Calculated properties

With PBEsol, we obtain for HgP2 (space group Pna21) (+1.5% uniaxial strain along [001], other dimensions held) (remark: doubtful) a mean electronic relative permittivity of 13.30 and a long-wavelength refractive index (mean over directions) of 3.647.